DFT results

Formula, Symmetry, System, Functional, Result
Fe2TaAs3, C2/m, -, r2SCAN+rVV10, largest atomic magnetic moment 2.72 Bohr magnetons; μ_0M_s 0.63 T; absolute spin polarisation at the Fermi level 35 %; energy by which FM order is favored over the best competing order 16 meV per magnetic atom
RhSbSe, Pmn21, no spin, r2SCAN+rVV10, formation energy from the elements -0.63 eV/atom
Al17BeFe9, I4mm, -, DFT-r2SCAN, bulk modulus K 125 GPa
MoC, P4_2mc, (1 0 3) facet, DFT-r2SCAN, surface energy σ 3.52 J/m²
MgRu3Sb3, Pm, -, r2SCAN+rVV10, density 8.92 g cm⁻³; E_hull (compound itself excluded from the hull) 186 meV per atom; cohesion energy 4.42 eV/atom; electronic density of states at the Fermi level N(EF) 0.34 per eV per atom
ScSb3S6, Pbam, -, r2SCAN+rVV10, cell volume per atom 23.5 Å³ per atom
Rh5As4P, P2_1/c, -, r2SCAN+rVV10, cell volume per atom 15.9 Å³ per atom
Be4ZrN4, I4/m, (130) surface, DFT-r2SCAN, vacuum work function 5.00 eV